Calculated properties

Crystal	Symmetry	Theory	Hole mass (harmonic mean over directions) [m_e]
Sc₂InGaO₆	P-3m1	vdW-DF-C09	0.661